{"compound": "rhombohedral perovskite lanthanum aluminum oxide", "system": "vacant Al site adjacent to a vacant O site", "method": "r2SCAN", "remark": "the host may rearrange around v_Al–v_O(+2)", "complex binding energy for Va_Al^{×} + Va_O^{••} -> (Va_Al-Va_O)^{••} (positive if bound) [eV]": 1.66}
{"compound": "I-Cu2WS4", "space_group": "I-42m", "system": "interstitial S", "method": "r²SCAN+rVV10 with HSE06 band edges", "number of unpaired electrons in the +1 charge state": 1, "number of unpaired electrons in the 0 charge state": 0.00, "number of unpaired electrons in the -1 charge state": 1}
{"compound": "TlCdClF2", "space_group": "No. 99", "method": "r²SCAN+rVV10", "enthalpy of formation [eV per atom]": -1.94}
{"compound": "Bi2TiO5", "space_group": "Pnma", "system": "(101) surface, ending in O over Ti and 2 O", "method": "r2SCAN", "height of occupied surface states above the valence-band maximum (VBM) [eV]": 0.61, "mean in-plane tensile surface stress [N/m]": 1.8}
{"compound": "CuPt-type In0.5Ga0.5P", "system": "Mg-for-Ga substitution, growth conditions giving the lowest defect formation energy", "method": "r²SCAN with HSE06 band edges", "formation energy (EF = Eg/2) [eV]": 0.21}
{"compound": "NaCuZrS3", "space_group": "No. 63", "system": "vacant Cu site", "method": "r²SCAN with HSE06 band edges", "ε(0/-) − Ev [eV]": 0.01, "Ec − ε(0/-) [eV]": 1.40}
{"compound": "Mg5Pd2", "space_group": "No. 194", "system": "dilute solid solution of copper", "method": "r2SCAN", "remark": "it replaces Pd; with a chemical potential of -1.46 eV for the replaced atom", "dissolution energy from the elemental solute [eV]": -0.11}
{"compound": "(100)-oriented InTe5 surface", "space_group": "No. 8", "system": "Te termination above In and, on the other side, Te termination above Te", "method": "r²SCAN+rVV10", "γ_avg [J/m2]": 0.35, "mean direction-averaged surface stress (tensile positive) [N/m]": 0.6}
{"compound": "(100)-oriented Tutton salt Tl2Cu(SeO4)2·6H2O surface", "system": "2 O termination above Tl", "method": "r2SCAN", "outward relaxation of surface O atoms relative to the slab center [Å]": -0.16}
{"compound": "Ge4Se3S", "space_group": "P-1", "system": "Ta on Ge's site, site 2i at 0.24 0.62 0.62", "method": "r²SCAN+rVV10 with HSE06 band edges", "ε(3+/2+) − Ev [eV]": 0.01, "Ec − ε(3+/2+) [eV]": 1.45, "ε(2+/+) − Ev [eV]": 0.37, "Ec − ε(2+/+) [eV]": 1.08, "ε(+/0) − Ev [eV]": 0.65, "Ec − ε(+/0) [eV]": 0.80}
{"compound": "Mg4ZrN4", "space_group": "No. 2", "system": "Nb-for-Zr substitution", "method": "DD-RSH-CAM", "ε(+/0) − Ev [eV]": 2.83, "Ec − ε(+/0) [eV]": 0.03}
{"compound": "Sr2InTaO6", "space_group": "No. 87", "system": "Ti-for-Ta substitution", "method": "r²SCAN with HSE06 band edges", "remark": "further charges may be stable; The perfect crystal gains by a distortion that a defect or a carrier set off in another calculation, so it is probably unstable at 0 K, and these numbers are for the undistorted form", "spectral width of the emission at T = 300 K (e⁻ capture, initial q = 0) [eV]": 0.63}
{"compound": "(010)-oriented RbSb2(PO4)(SO4)2 surface", "space_group": "No. 2", "system": "half a plane of O termination above half a plane of O and OS, from the bulk band edges", "method": "HSE06", "E_vac − E_CBM [eV]": 2.80}
{"compound": "beta-C2S", "system": "interstitial O, growth conditions giving the lowest defect formation energy", "method": "r²SCAN with HSE06 band edges", "remark": "further charges may be stable", "formation energy (charge 0, Fermi level at VBM) [eV]": 2.71, "formation energy (charge -1, Fermi level at VBM) [eV]": 5.56, "formation energy (charge -2, Fermi level at VBM) [eV]": 8.63}
{"compound": "β-MgMoO4", "space_group": "C2/m", "system": "interstitial Mo", "method": "r²SCAN with HSE06 band edges", "number of unpaired electrons in the -1 charge state": 1}
{"compound": "Sr2NiMoO6", "space_group": "I4/m", "system": "(100) surface, ending in O over O, from the bulk band edges", "method": "r²SCAN+U", "E_vac − E_CBM [eV]": 3.74}